Simulation summary

transition-state theory on optB88-vdW//r2SCAN+rVV10 predicts that the reaction O-H* + HfI4 → O-HfI3* + HI on methylated a-SiO2 representing SiOCH, with surface densities of 2.8 nm⁻² for Si-CH3 and 1.4 nm⁻² for OH (1.45 nm² cell, gas at 10 Pa) (remark: not checked against measurements; one patch of a glass that a learned potential made; the slab may have a lower form) has an Arrhenius activation energy for desorption of the gaseous product at 250 °C of 0.39 eV and a lg(k_des/s⁻¹) for gaseous product desorption, T = 250 °C of 10.1.